Simulation summary

| Crystal | Space group | System | Functional | Remark | Result |
|---|---|---|---|---|---|
| rocksalt MgO | - | Pt_Mg, charge 0, spin 1, about Oh symmetry, nucleus: Mg with 6 O at 2.02 to 2.11 Å, 4.25 Å from the atom with the most spin, mean of 6 alike | HSE06 hybrid DFT | - | ²⁵Mg quadrupolar coupling constant CQ -3.32 MHz; η 0.00; Voronoi spin population of the atom 0.008 electrons; integrated s spin density inside the atomic PAW sphere 0.002 electrons; p contribution to the site's PAW-sphere spin magnetisation 0.002 electrons; Nd↑ − Nd↓ in the atom's PAW sphere 0.001 electrons |
| cubic Ni1 Si2 | Fm-3m | Ge_Si | optB86b-vdW on r²SCAN geometries | not checked against measurements | dissolution energy of Ge with elemental bulk Ge and Si as reference states 0.40 eV |